{"formula": "single Mo adatom on one layer of pseudomorphic Cu on Co(0001)", "xc": "transition-state theory on RPBE", "remark": "not checked against measurements; the added element's arrangement is assumed; only a scale, as the barrier is under 3 kT", "hopping rate per path in the easiest direction at 25 °C [s⁻¹]": 6.4e+11, "hopping rate per path in the easiest direction at 100 °C [s⁻¹]": 7.3e+11, "hopping rate per path in the easiest direction at 250 °C [s⁻¹]": 8.5e+11, "hopping rate per path in the easiest direction at 400 °C [s⁻¹]": 9.2e+11}
{"formula": "single adatom of Mo on Ru(0001) with one quarter of its top-layer sites taken by Pt", "xc": "transition-state theory on r2SCAN+rVV10", "remark": "not checked against measurements; the program warned about an electronic state; the added element's arrangement is assumed", "hopping rate per path in the easiest direction at 25 °C [s⁻¹]": 2.3e-08, "hopping rate per path in the easiest direction at 100 °C [s⁻¹]": 0.00024, "hopping rate per path in the easiest direction at 250 °C [s⁻¹]": 9.3, "hopping rate per path in the easiest direction at 400 °C [s⁻¹]": 3200}
{"formula": "individual Cu ad-atom on Cu(111) whose topmost layer has one in four atoms replaced by Ti", "xc": "transition-state theory on PBEsol with r2SCAN+rVV10's prefactor", "remark": "not checked against measurements; the added element's arrangement is assumed", "hopping rate per path in the easiest direction at 25 °C [s⁻¹]": 69000, "hopping rate per path in the easiest direction at 100 °C [s⁻¹]": 2.3e+06, "hopping rate per path in the easiest direction at 250 °C [s⁻¹]": 1.3e+08, "hopping rate per path in the easiest direction at 400 °C [s⁻¹]": 1.2e+09}
{"formula": "adsorbed Ru monomer on compressively strained Mo(110) (3%, biaxial)", "xc": "transition-state theory on r2SCAN+rVV10", "remark": "not checked against measurements", "hopping rate per path in the easiest direction at 25 °C [s⁻¹]": 0.34, "hopping rate per path in the easiest direction at 100 °C [s⁻¹]": 130, "hopping rate per path in the easiest direction at 250 °C [s⁻¹]": 110000, "hopping rate per path in the easiest direction at 400 °C [s⁻¹]": 4.7e+06}
{"formula": "a single Cu adatom on W(110) with Cr in a quarter of its top layer", "xc": "transition-state theory on r2SCAN+rVV10 with PBEsol's prefactor", "remark": "not checked against measurements; the slab's magnetism may be an artefact; the added element's arrangement is assumed", "hopping rate per path in the easiest direction at 25 °C [s⁻¹]": 2.8e+06, "hopping rate per path in the easiest direction at 100 °C [s⁻¹]": 4.1e+07, "hopping rate per path in the easiest direction at 250 °C [s⁻¹]": 8.6e+08, "hopping rate per path in the easiest direction at 400 °C [s⁻¹]": 4.6e+09}
{"formula": "a single Rh adatom on Rh(111) with W in a quarter of its top layer", "xc": "transition-state theory on r2SCAN+rVV10 with PBEsol's prefactor", "remark": "not checked against measurements; the program warned about an electronic state; the slab's magnetism may be an artefact; the added element's arrangement is assumed", "hopping rate per path in the easiest direction at 25 °C [s⁻¹]": 1.9e-05, "hopping rate per path in the easiest direction at 100 °C [s⁻¹]": 0.051, "hopping rate per path in the easiest direction at 250 °C [s⁻¹]": 430, "hopping rate per path in the easiest direction at 400 °C [s⁻¹]": 64000}